Relaxed structures from a DFT study of an N dangling bond (backed by three Ga) near the interface of SiO2 on the polar faces of Al0.25Ga0.75N

They can include metastable forms and reference structures, such as a clean host or a free molecule. Learned potentials proposed many of the starting structures, and made any amorphous part.

A reaction's end (Al20Ga59H8N75O73Si33), relaxed in r2SCAN:
268
Lattice="11.4786 0 0 -0.4415 11.4701 0 0.8757 -0.6175 24.9292" pbc="T T T"
N 8.506 7.142 0.497
N 2.309 8.806 0.454
N 4.637 11.028 0.593
N 9.415 4.122 0.694
N 3.3 5.689 0.743
N 0.168 6.415 0.717
N 5.434 7.897 0.695
N 6.253 4.86 0.753
N 7.798 10.29 0.848
N 1.891 0.382 0.874
N 10.386 1.099 0.938
N 7.237 1.869 0.875
N 1.046 3.362 0.859
N 10.767 9.531 0.854
N 4.144 2.665 0.962
Ga 10.302 7.681 1.244
Ga 4.106 9.266 1.224
Ga 3.758 0.815 1.315
Ga 11.165 4.667 1.35
Ga 8.042 5.372 1.262
Ga 1.927 7.002 1.282
Ga 7.232 8.481 1.315
Al 1.064 10.034 1.292
Ga 6.806 0.05 1.357
Ga 9.026 2.358 1.415
Ga 2.797 3.941 1.441
Al 5.032 6.139 1.387
Al 9.498 10.822 1.446
Al 0.606 1.623 1.467
Ga 5.923 3.137 1.507
N 10.289 7.692 3.223
N 4.121 9.196 3.229
N 1.117 9.954 3.209
N 6.791 0.058 3.309
N 3.742 0.824 3.291
N 0.642 1.615 3.33
N 11.185 4.66 3.295
N 8.05 5.419 3.252
N 5.022 6.188 3.288
N 1.986 6.985 3.269
N 7.174 8.454 3.265
N 9.46 10.765 3.319
N 8.99 2.375 3.359
N 5.925 3.176 3.42
N 2.823 3.967 3.373
Ga 1.966 0.299 3.886
Ga 10.34 1.094 3.94
Ga 9.407 4.18 3.934
Al 6.335 4.946 3.93
Al 3.277 5.72 3.918
Ga 0.178 6.453 3.885
Ga 8.53 7.193 3.902
Al 5.439 7.959 3.874
Al 2.398 8.732 3.892
Ga 10.798 9.473 3.873
Ga 7.677 10.244 3.925
Ga 4.589 10.991 3.925
Ga 7.225 1.843 3.976
Ga 4.138 2.623 3.954
Ga 1.046 3.406 3.958
N 1.957 0.312 5.832
N 6.343 4.946 5.827
N 3.251 5.729 5.821
N 5.433 7.999 5.788
N 2.423 8.711 5.82
N 10.794 9.485 5.821
N 10.337 1.084 5.874
N 7.209 1.81 5.912
N 4.133 2.621 5.895
N 1.012 3.416 5.889
N 9.46 4.187 5.882
N 0.204 6.423 5.86
N 8.541 7.218 5.857
N 7.641 10.281 5.883
N 4.617 10.98 5.893
Al 1.946 6.956 6.431
Al 6.784 0.059 6.493
Ga 3.719 0.812 6.488
Ga 0.635 1.594 6.482
Ga 8.999 2.37 6.466
Ga 5.916 3.159 6.498
Ga 2.8 3.931 6.465
Al 11.201 4.669 6.464
Ga 8.098 5.435 6.527
Ga 5.029 6.219 6.513
Ga 10.322 7.715 6.468
Ga 7.194 8.478 6.506
Al 4.16 9.227 6.461
Ga 1.075 10.004 6.465
Ga 9.45 10.752 6.458
N 11.205 4.64 8.349
N 1.951 6.933 8.334
N 6.782 0.079 8.39
N 3.694 0.858 8.444
N 0.672 1.549 8.426
N 8.999 2.357 8.386
N 2.833 3.891 8.402
N 10.299 7.743 8.417
N 4.199 9.204 8.377
N 1.089 10.066 8.432
N 9.46 10.739 8.395
N 5.887 3.199 8.454
N 8.057 5.416 8.48
N 5.082 6.218 8.51
N 7.155 8.453 8.473
Ga 2.402 8.731 8.93
Ga 10.331 1.075 8.983
Ga 7.23 1.88 9.034
Al 4.139 2.648 8.953
Ga 1.054 3.363 9.046
Ga 9.438 4.138 9.03
Ga 3.295 5.657 9.043
Ga 0.14 6.436 8.952
Ga 7.68 10.254 9.013
Ga 4.583 11.014 9.038
Al 1.979 0.341 9.057
Al 6.343 4.922 9.145
Ga 8.537 7.212 9.115
Ga 10.8 9.509 9.084
Al 5.444 7.98 9.162
N 4.11 2.699 10.791
N 10.324 1.091 10.888
N 9.457 4.074 10.942
N 0.176 6.461 10.876
N 2.384 8.658 10.868
N 7.717 10.262 10.932
N 2.015 0.36 11.007
N 7.28 1.886 10.986
N 1.017 3.28 10.992
N 3.226 5.693 11.033
N 4.556 10.994 11.029
N 6.341 4.903 11.107
N 8.56 7.215 11.057
N 10.851 9.55 11.085
Al 1.897 6.924 11.202
N 5.366 8.051 11.157
Ga 6.818 0.085 11.535
Ga 3.827 0.972 11.514
Ga 11.223 4.644 11.529
Ga 9.457 10.803 11.546
Al 0.574 1.511 11.57
Al 9.045 2.34 11.569
Ga 5.845 3.054 11.591
Ga 1.201 10.024 11.584
Ga 2.772 3.862 11.668
Ga 8.187 5.379 11.675
Ga 7.242 8.511 11.698
Al 3.967 9.307 11.672
Ga 5 6.186 11.81
Ga 10.354 7.712 11.753
O 5.106 1.95 13.045
O 2.706 9.723 13.121
O 11.741 0.92 13.186
H 2.822 3.75 13.187
O 6.971 -0.096 13.306
O 9.336 2.1 13.261
O 11.427 5.111 13.267
H 10.564 7.829 13.266
O 8.73 5.23 13.389
O 7.551 8.881 13.468
O 5.02 6.002 13.637
O 9.116 11.003 13.751
Si 10.324 1.048 13.968
Si 7.53 10.377 14.053
Si 10.122 5.21 14.196
O 3.313 7.673 14.625
Si 5.247 2.247 14.654
Si 3.038 9.255 14.693
O 6.427 3.388 14.772
O 4.424 10.026 14.926
Si 4.175 6.331 14.971
O 3.776 2.695 15.159
O 10.195 3.972 15.229
O 10.139 6.525 15.181
O 3.029 5.207 15.258
O 10.66 1.425 15.502
O 5.655 0.995 15.58
O 6.954 10.445 15.577
O 1.195 3.202 15.68
Si 2.726 3.721 15.83
O 1.92 9.516 15.832
O 7.796 5.562 15.901
Si 5.41 10.893 15.872
Si 11.109 2.92 16.012
Si 7.164 4.047 16.069
O 5.082 6.56 16.337
Si 8.988 6.647 16.292
O 8.672 8.245 16.52
O 8.176 2.979 16.743
O 10.954 9.635 16.66
O 5.961 4.243 17.146
Si 1 9.366 17.177
O 3 3.753 17.402
Si 9.504 9.369 17.36
O 4.921 10.543 17.364
O 10.671 3.025 17.58
O 8.644 10.721 17.64
Si 5.623 5.74 17.666
O 9.509 6.169 17.751
O 1.099 7.905 17.921
Si 9.114 2.937 18.076
O 1.475 10.506 18.25
O 6.955 6.254 18.491
O 4.419 5.613 18.727
Si 3.162 4.585 18.756
O 8.917 1.566 18.887
Si 8.468 5.76 18.925
O 9.902 8.882 18.859
Si 4.963 10.989 18.919
Si 8.505 0.016 18.973
O 1.858 5.515 18.984
O 4.515 0.866 19.124
O 8.638 4.148 19.058
O 6.931 -0.087 19.182
Si 1.408 7.039 19.287
Si 1.718 -0.396 19.772
O 3.432 3.412 19.824
O 4.483 9.702 19.802
O 2.124 1.158 19.965
O 2.629 7.794 20.027
Si 3.61 1.829 20.086
Si 9.984 9.812 20.197
O 11.222 10.84 20.189
O 8.93 6.472 20.295
O 11.603 6.857 20.281
O 8.689 10.757 20.281
H 6.921 3.698 20.72
Si 3.299 9.086 20.732
O 2.182 10.253 20.828
H 6.252 3.891 20.985
Si 10.214 7.096 21.068
O 10.078 8.689 21.336
O 4.353 1.857 21.516
O 5.802 -0.296 22.089
O 3.664 8.631 22.256
Si 5.268 1.121 22.602
O 10.126 6.425 22.574
O 1.566 7.285 23.247
O 6.167 8.599 23.165
O 5.341 4.117 23.284
O 11.496 4.243 23.293
O 6.473 1.891 23.376
O 10.216 1.88 23.388
O 8.796 4.068 23.388
O 2.76 4.674 23.36
O 7.416 6.216 23.403
O 1.567 0.851 23.503
O 4.703 6.562 23.544
Ga 6.036 10.337 23.531
O 8.753 8.294 23.573
Si 2.711 8.352 23.558
O 10.358 10.315 23.622
O 7.78 10.872 23.57
O 4.151 0.617 23.747
Ga 7.035 3.676 23.726
Ga 1.197 5.546 23.691
Si 8.974 6.707 23.685
O 2.016 9.834 23.677
Si 10.225 3.425 23.805
Si 6.167 7.198 23.846
Ga 11.301 0.559 23.886
Si 4.209 5.039 23.873
Si 2.734 -0.086 24.042
Si 8.884 9.822 24.004
H 8.075 1.224 24.778
H 1.952 2.735 24.763
H 11.588 9.006 24.761
H 5.108 2.097 24.878

A reaction's end (Al20Ga59H8N75O73Si33), relaxed in HSE06:
268
Lattice="11.4786 0 0 -0.4415 11.4701 0 0.8757 -0.6175 24.9292" pbc="T T T"
N 8.499 7.162 0.498
N 2.306 8.822 0.461
N 4.63 11.046 0.605
N 9.408 4.141 0.7
N 3.295 5.704 0.745
N 0.165 6.43 0.725
N 5.428 7.915 0.704
N 6.245 4.876 0.758
N 1.887 0.397 0.885
N 10.377 1.118 0.946
N 7.229 1.887 0.885
N 1.04 3.377 0.867
N 10.762 9.548 0.859
N 7.789 10.304 0.861
N 4.138 2.679 0.969
Ga 10.297 7.697 1.246
Ga 4.099 9.283 1.229
Ga 3.752 0.831 1.326
Ga 8.033 5.391 1.26
Ga 1.924 7.02 1.285
Ga 7.225 8.494 1.318
Al 1.059 10.048 1.294
Ga 6.799 0.068 1.364
Ga 9.017 2.377 1.42
Ga 2.793 3.957 1.443
Ga 11.159 4.682 1.353
Al 5.025 6.155 1.39
Al 9.493 10.839 1.448
Al 0.598 1.638 1.471
Ga 5.914 3.155 1.513
N 8.041 5.435 3.249
N 10.279 7.706 3.223
N 4.113 9.212 3.23
N 1.11 9.968 3.211
N 6.781 0.073 3.313
N 3.734 0.84 3.298
N 0.634 1.63 3.333
N 11.176 4.677 3.297
N 5.013 6.204 3.289
N 1.977 7 3.269
N 7.166 8.469 3.265
N 9.451 10.779 3.32
N 8.98 2.391 3.361
N 5.916 3.191 3.424
N 2.814 3.984 3.374
Ga 1.958 0.313 3.883
Ga 10.331 1.109 3.934
Ga 9.397 4.197 3.932
Al 6.327 4.962 3.928
Al 3.268 5.736 3.917
Ga 0.17 6.468 3.883
Ga 8.519 7.207 3.901
Al 5.43 7.974 3.872
Al 2.391 8.745 3.892
Ga 10.789 9.486 3.868
Ga 7.666 10.259 3.921
Ga 4.581 11.005 3.926
Ga 7.216 1.858 3.976
Ga 4.129 2.641 3.955
Ga 1.036 3.423 3.954
N 1.946 0.326 5.828
N 6.333 4.96 5.823
N 3.241 5.742 5.819
N 5.423 8.012 5.783
N 2.412 8.725 5.817
N 10.783 9.498 5.815
N 10.326 1.098 5.869
N 7.198 1.825 5.91
N 4.122 2.635 5.893
N 1.002 3.43 5.884
N 9.448 4.201 5.878
N 0.193 6.438 5.856
N 8.53 7.232 5.853
N 7.63 10.294 5.878
N 4.606 10.994 5.89
Al 1.935 6.968 6.425
Ga 9.438 10.766 6.448
Al 6.773 0.072 6.486
Ga 3.707 0.826 6.481
Ga 0.624 1.608 6.472
Ga 8.989 2.383 6.458
Ga 5.904 3.173 6.491
Ga 2.788 3.945 6.458
Al 11.191 4.682 6.456
Ga 8.087 5.45 6.519
Ga 5.019 6.234 6.504
Ga 10.31 7.729 6.461
Ga 7.182 8.493 6.499
Al 4.151 9.239 6.453
Ga 1.063 10.017 6.455
N 11.192 4.652 8.339
N 1.939 6.946 8.328
N 6.769 0.092 8.381
N 3.681 0.869 8.436
N 0.658 1.562 8.415
N 8.986 2.37 8.376
N 5.874 3.213 8.445
N 2.82 3.904 8.393
N 10.284 7.755 8.406
N 4.188 9.216 8.366
N 1.075 10.077 8.42
N 9.446 10.751 8.384
N 8.044 5.429 8.471
N 5.07 6.231 8.498
N 7.142 8.466 8.463
Al 4.126 2.662 8.94
Ga 0.126 6.448 8.935
Ga 2.391 8.746 8.913
Al 1.963 0.353 9.039
Ga 10.317 1.086 8.968
Ga 7.217 1.894 9.021
Ga 1.041 3.375 9.033
Ga 9.424 4.15 9.016
Ga 3.287 5.668 9.03
Ga 7.666 10.267 9
Ga 4.571 11.024 9.022
Al 6.33 4.936 9.137
Ga 8.522 7.224 9.104
Ga 10.784 9.521 9.07
Al 5.432 7.992 9.151
N 4.096 2.708 10.778
N 2.367 8.673 10.849
N 10.308 1.1 10.869
N 9.443 4.089 10.926
N 0.164 6.472 10.857
N 7.702 10.276 10.916
N 1.998 0.369 10.989
N 7.265 1.898 10.969
N 1.001 3.292 10.978
N 3.213 5.707 11.014
N 8.543 7.226 11.044
N 4.54 11.005 11.011
N 6.325 4.915 11.098
N 5.352 8.063 11.141
N 10.833 9.563 11.069
Al 1.884 6.937 11.166
Ga 6.803 0.097 11.516
Ga 3.806 0.978 11.475
Al 0.556 1.522 11.545
Al 9.033 2.352 11.544
Ga 11.207 4.657 11.516
Ga 9.441 10.816 11.534
Ga 5.832 3.065 11.578
Ga 2.757 3.875 11.648
Ga 1.18 10.032 11.55
Ga 8.172 5.391 11.663
Ga 10.341 7.722 11.732
Ga 7.227 8.526 11.68
Al 3.951 9.316 11.658
Ga 4.983 6.201 11.797
O 5.103 1.99 13.037
O 2.717 9.699 13.112
O 11.724 0.924 13.157
O 9.33 2.119 13.234
H 2.811 3.763 13.171
O 11.4 5.134 13.249
O 6.946 -0.089 13.285
H 10.554 7.837 13.25
O 8.715 5.24 13.376
O 7.539 8.903 13.446
O 4.993 6.041 13.625
O 9.093 11.027 13.716
Si 10.312 1.064 13.938
Si 7.511 10.395 14.03
Si 10.103 5.224 14.184
Si 5.236 2.266 14.646
O 3.304 7.683 14.675
Si 3.028 9.261 14.695
O 6.408 3.406 14.786
O 4.4 10.047 14.942
Si 4.166 6.338 14.973
O 3.764 2.7 15.156
O 10.196 3.988 15.216
O 3.025 5.208 15.241
O 10.112 6.536 15.17
O 10.654 1.441 15.469
O 5.645 1.01 15.562
O 6.942 10.463 15.554
O 1.188 3.208 15.672
Si 2.716 3.729 15.822
O 1.892 9.531 15.816
O 7.781 5.567 15.904
Si 5.402 10.912 15.864
Si 11.102 2.929 15.992
Si 7.154 4.053 16.078
O 5.079 6.54 16.337
Si 8.971 6.651 16.288
O 8.658 8.246 16.524
O 8.176 2.99 16.736
O 10.935 9.636 16.66
O 5.967 4.239 17.168
Si 0.985 9.375 17.166
O 2.984 3.777 17.393
Si 9.487 9.372 17.36
O 4.937 10.571 17.365
O 10.666 3.022 17.561
O 8.623 10.719 17.641
Si 5.62 5.735 17.673
O 9.496 6.171 17.742
O 1.096 7.922 17.922
Si 9.114 2.942 18.065
O 1.455 10.521 18.233
O 6.949 6.251 18.497
O 4.413 5.613 18.73
Si 3.15 4.594 18.752
Si 5.405 -0.468 18.921
O 8.912 1.571 18.872
Si 8.464 5.759 18.92
O 9.889 8.893 18.857
Si 8.498 0.024 18.97
O 1.851 5.528 18.986
O 4.514 0.875 19.128
O 8.643 4.149 19.051
O 6.928 -0.077 19.2
Si 1.404 7.052 19.283
Si 1.709 -0.391 19.756
O 3.415 3.413 19.81
O 4.478 9.715 19.8
O 2.121 1.158 19.958
O 2.631 7.799 20.018
Si 3.602 1.835 20.081
Si 9.977 9.823 20.189
O 11.218 10.843 20.182
O 8.934 6.472 20.284
O 11.6 6.878 20.282
O 8.691 10.776 20.277
H 6.937 3.687 20.721
Si 3.293 9.092 20.722
O 2.171 10.25 20.804
H 6.269 3.9 20.977
Si 10.206 7.109 21.06
O 10.062 8.701 21.327
O 4.339 1.869 21.514
O 5.796 -0.268 22.112
O 3.649 8.644 22.249
Si 5.25 1.146 22.61
O 10.105 6.45 22.569
O 6.153 8.621 23.186
O 5.35 4.171 23.272
O 11.483 4.276 23.304
O 1.57 7.3 23.265
O 6.442 1.925 23.388
O 10.22 1.908 23.396
O 8.789 4.089 23.404
O 2.763 4.693 23.369
O 7.407 6.243 23.412
O 1.558 0.86 23.528
Ga 6.03 10.36 23.544
O 8.215 -0.58 23.595
O 4.689 6.595 23.563
O 8.74 8.316 23.582
Si 2.714 8.366 23.564
O 10.346 10.334 23.649
Ga 7.026 3.701 23.731
Ga 1.202 5.561 23.699
Si 8.964 6.731 23.687
O 2.026 9.85 23.69
O 4.137 0.642 23.754
Si 10.219 3.45 23.813
Ga 11.29 0.578 23.895
Si 4.209 5.066 23.878
Si 6.16 7.22 23.858
Si 8.874 9.839 24.023
Si 2.729 -0.07 24.057
H 8.067 1.24 24.79
H 1.945 2.741 24.773
H 11.583 9.029 24.77
H 5.107 2.101 24.886

A reaction's end (Al20Ga59H8N75O73Si33), relaxed in HSE06:
268
Lattice="11.4786 0 0 -0.4415 11.4701 0 0.8757 -0.6175 24.9292" pbc="T T T"
N 8.51 7.149 0.503
N 2.316 8.809 0.465
N 4.64 11.033 0.609
N 9.419 4.128 0.705
N 3.306 5.691 0.75
N 0.175 6.417 0.729
N 5.438 7.902 0.708
N 6.255 4.863 0.762
N 1.898 0.384 0.889
N 7.239 1.874 0.889
N 1.05 3.364 0.872
N 10.772 9.535 0.864
N 7.8 10.291 0.866
N 10.387 1.105 0.95
N 4.148 2.666 0.973
Ga 4.109 9.27 1.233
Ga 3.762 0.818 1.33
Ga 8.043 5.378 1.264
Ga 1.934 7.006 1.289
Ga 10.308 7.684 1.25
Ga 7.235 8.481 1.322
Al 1.07 10.035 1.299
Ga 6.809 0.054 1.368
Ga 9.027 2.364 1.424
Ga 2.803 3.943 1.447
Ga 11.17 4.669 1.358
Al 5.035 6.142 1.394
Al 0.608 1.625 1.476
Ga 5.924 3.142 1.517
Al 9.503 10.826 1.452
N 10.29 7.693 3.228
N 4.123 9.199 3.235
N 1.12 9.955 3.216
N 6.791 0.06 3.317
N 3.744 0.827 3.302
N 0.644 1.617 3.338
N 11.186 4.664 3.302
N 8.051 5.423 3.254
N 5.023 6.191 3.293
N 1.988 6.987 3.273
N 7.176 8.456 3.27
N 9.461 10.766 3.324
N 8.991 2.378 3.366
N 5.926 3.178 3.428
N 2.824 3.97 3.379
Ga 1.968 0.3 3.887
Ga 10.341 1.096 3.939
Ga 9.407 4.184 3.936
Al 6.337 4.949 3.932
Al 3.279 5.723 3.922
Ga 0.18 6.455 3.888
Ga 8.529 7.194 3.905
Al 5.44 7.961 3.877
Al 2.401 8.732 3.896
Ga 10.799 9.473 3.872
Ga 7.677 10.245 3.926
Ga 4.591 10.992 3.93
Ga 7.226 1.845 3.98
Ga 4.139 2.628 3.959
Ga 1.046 3.41 3.959
N 1.956 0.312 5.832
N 6.343 4.946 5.827
N 3.251 5.729 5.824
N 5.433 7.999 5.788
N 2.422 8.712 5.822
N 10.793 9.485 5.82
N 10.336 1.085 5.873
N 7.208 1.812 5.914
N 4.132 2.622 5.897
N 1.013 3.417 5.888
N 9.458 4.188 5.882
N 0.203 6.425 5.861
N 8.54 7.219 5.857
N 7.64 10.281 5.882
N 4.616 10.98 5.894
Al 1.946 6.955 6.43
Al 6.783 0.059 6.49
Ga 3.717 0.813 6.485
Ga 0.634 1.595 6.476
Ga 8.999 2.37 6.462
Ga 5.915 3.16 6.496
Ga 2.798 3.932 6.463
Al 11.201 4.669 6.46
Ga 8.097 5.437 6.524
Ga 5.029 6.221 6.508
Ga 10.32 7.716 6.465
Ga 7.192 8.48 6.503
Al 4.161 9.226 6.457
Ga 1.073 10.004 6.46
Ga 9.449 10.753 6.453
N 11.202 4.638 8.343
N 1.95 6.933 8.333
N 6.779 0.079 8.386
N 3.691 0.856 8.44
N 0.668 1.549 8.419
N 8.996 2.356 8.38
N 5.884 3.2 8.449
N 2.83 3.891 8.397
N 10.294 7.742 8.411
N 4.198 9.202 8.37
N 1.085 10.064 8.424
N 9.456 10.738 8.388
N 8.054 5.415 8.475
N 5.08 6.218 8.502
N 7.152 8.453 8.467
Al 4.136 2.648 8.945
Ga 0.136 6.434 8.939
Ga 2.401 8.733 8.917
Al 1.973 0.34 9.043
Ga 10.327 1.073 8.972
Ga 7.227 1.881 9.025
Ga 1.051 3.362 9.037
Ga 9.434 4.137 9.021
Ga 3.297 5.655 9.035
Ga 7.676 10.254 9.004
Ga 4.581 11.011 9.027
Al 6.34 4.923 9.142
Ga 8.532 7.211 9.108
Ga 10.794 9.508 9.075
Al 5.442 7.979 9.155
N 4.106 2.695 10.783
N 10.318 1.087 10.874
N 9.453 4.076 10.931
N 0.174 6.459 10.861
N 2.378 8.66 10.854
N 7.712 10.263 10.921
N 2.008 0.356 10.994
N 7.275 1.885 10.973
N 1.011 3.279 10.982
N 3.223 5.694 11.019
N 8.553 7.213 11.048
N 4.55 10.992 11.016
N 6.335 4.902 11.103
N 5.362 8.05 11.146
N 10.843 9.55 11.073
Al 1.894 6.924 11.171
Ga 6.813 0.084 11.52
Ga 3.816 0.964 11.479
Al 0.566 1.509 11.55
Al 9.043 2.339 11.549
Ga 11.217 4.643 11.52
Ga 9.451 10.803 11.538
Ga 5.842 3.052 11.582
Ga 1.19 10.019 11.554
Ga 2.767 3.862 11.652
Ga 8.182 5.377 11.667
Ga 10.351 7.708 11.737
Ga 7.237 8.513 11.684
Al 3.961 9.303 11.662
Ga 4.993 6.188 11.802
O 5.113 1.977 13.041
O 2.727 9.685 13.117
O 11.734 0.911 13.162
O 9.34 2.105 13.239
H 2.821 3.75 13.175
O 6.956 -0.102 13.289
O 11.41 5.121 13.253
H 10.564 7.824 13.255
O 8.725 5.226 13.38
O 7.549 8.89 13.451
O 5.003 6.029 13.63
O 9.103 11.014 13.72
Si 10.322 1.051 13.943
Si 7.521 10.382 14.034
Si 10.113 5.211 14.189
Si 5.246 2.252 14.65
O 3.312 7.669 14.681
Si 3.038 9.248 14.7
O 6.418 3.393 14.791
O 4.41 10.032 14.947
Si 4.175 6.325 14.978
O 3.773 2.686 15.16
O 10.206 3.975 15.22
O 3.035 5.194 15.245
O 10.122 6.523 15.174
O 10.664 1.427 15.473
O 5.655 0.996 15.566
O 6.952 10.45 15.558
O 1.198 3.194 15.678
Si 2.726 3.715 15.827
O 1.901 9.519 15.82
O 7.791 5.553 15.908
Si 5.411 10.899 15.868
Si 11.112 2.915 15.998
Si 7.164 4.04 16.083
O 5.088 6.527 16.343
Si 8.981 6.638 16.293
O 8.667 8.233 16.529
O 8.186 2.976 16.74
O 10.944 9.623 16.664
O 5.977 4.226 17.173
Si 0.994 9.363 17.17
O 2.997 3.762 17.397
Si 9.496 9.358 17.364
O 4.948 10.558 17.369
O 10.675 3.008 17.565
O 8.632 10.706 17.646
Si 5.629 5.722 17.678
O 9.506 6.158 17.747
O 1.105 7.909 17.926
Si 9.123 2.928 18.07
O 1.464 10.508 18.237
O 6.959 6.238 18.502
O 4.423 5.599 18.735
Si 3.16 4.58 18.756
O 8.921 1.557 18.877
Si 8.474 5.746 18.924
O 9.898 8.879 18.862
Si 4.973 10.99 18.925
Si 8.507 0.01 18.975
O 1.861 5.515 18.987
O 4.523 0.863 19.132
O 8.653 4.136 19.055
O 6.937 -0.09 19.205
Si 1.414 7.039 19.287
Si 1.718 -0.405 19.76
O 3.422 3.4 19.815
O 4.486 9.703 19.804
O 2.13 1.144 19.964
O 2.642 7.784 20.021
Si 3.611 1.822 20.086
Si 9.986 9.809 20.194
O 11.226 10.831 20.184
O 8.944 6.459 20.288
O 11.611 6.864 20.285
O 8.699 10.761 20.282
H 6.945 3.67 20.721
Si 3.301 9.078 20.726
O 2.177 10.235 20.808
H 6.277 3.882 20.979
Si 10.216 7.096 21.065
O 10.072 8.687 21.331
O 4.349 1.856 21.518
O 5.807 -0.281 22.116
O 3.659 8.631 22.253
Si 5.261 1.133 22.614
O 10.115 6.437 22.574
O 6.163 8.608 23.19
O 5.36 4.159 23.276
O 11.493 4.263 23.309
O 1.58 7.287 23.269
O 6.452 1.913 23.392
O 10.23 1.895 23.4
O 8.8 4.075 23.409
O 2.774 4.68 23.373
O 7.418 6.23 23.416
O 1.568 0.847 23.533
Ga 6.041 10.347 23.549
O 4.699 6.583 23.567
O 8.751 8.303 23.587
Si 2.724 8.353 23.568
O 7.784 10.878 23.6
Ga 7.037 3.688 23.735
Ga 1.212 5.548 23.704
Si 8.974 6.718 23.691
O 2.036 9.837 23.695
O 10.356 10.32 23.654
O 4.147 0.629 23.758
Si 10.229 3.437 23.818
Ga 11.3 0.565 23.9
Si 4.22 5.054 23.882
Si 6.17 7.207 23.863
Si 8.885 9.826 24.027
Si 2.74 -0.084 24.061
H 8.078 1.226 24.795
H 1.955 2.727 24.778
H 11.594 9.016 24.774
H 5.118 2.087 24.89
